According to rev-vdW-DF2, Me-amd adsorbed on Ru(10-15) precovered with 13.3 O per nm² (1.35 nm² cell, Me-amd: N,N'-dimethylacetamidinate) (remark: the layer rearranges into a higher form than its reference, and a lower one may exist; the search may have missed a lower arrangement of the layer) has a minimum bond length from adsorbed-species nitrogen to surface ruthenium of 2.06 Å, a max. C-N bond length (adsorbate) of 1.47 Å and an internal C-C bond length of the adsorbate of 1.51 Å.

At the rev-vdW-DF2 level, HN(CH3)2* on Al/Ru-terminated RuAl(110) shows a minimum bond length from adsorbed-species nitrogen to surface ruthenium of 2.27 Å and a C-N bond length of the adsorbed species of 1.48 Å.